Calculated properties

When gaseous Ti(NEt2)4 (name: tetrakis(diethylamido)titanium) is calculated with ωB97M-V//ωB97X-D3(BJ), the E(cation//cation) − E(cation//neutral) is -0.58 eV.

When gaseous Se(NEt2)(OH) (name: (diethylamido)(hydroxo)selenium) is calculated with ωB97M-V//ωB97X-D3(BJ) (remark: the ion is at best metastable), the E(cation//cation) − E(cation//neutral) is -0.89 eV.

When gaseous MgCp(CF3) (name: (cyclopentadienyl)(trifluoromethyl)magnesium) is calculated with ωB97M-V//ωB97X-D3(BJ), the E(cation//cation) − E(cation//neutral) is -0.41 eV.

When gaseous Co(NH2)(iPr-amd) (name: amido(N,N'-diisopropylacetamidinato)cobalt) is calculated with ωB97M-V//ωB97X-D3(BJ) (remark: a ground state's spin is unsure; not a one-electron transition, so may not be a spectrum's first strong band), the E(cation//cation) − E(cation//neutral) is -0.16 eV.